First-principles data

crystal, space group, theory, ΔHf [eV atom⁻¹]
In₅N₂PAs₂, R3m, r²SCAN, -0.07
Li₄PbP₂, R3̄m, GGA-PBEsol, -0.37